We ran PET-OMat-S+D3(BJ) (machine-learned potential) on Al6As5Sb [Pmm2, No. 25] and found that its VRH shear modulus G is 37.33 GPa, its aggregate Young's modulus Y (VRH) is 94.96 GPa, its Poisson's ratio (Hill) is 0.272, its theoretical Vickers hardness (Hv, empirical model) is 5.637 GPa, its longitudinal wave speed cL in a polycrystal is 5.573 km s⁻¹ and its transverse sound velocity vt of the polycrystalline aggregate is 3.120 km s⁻¹.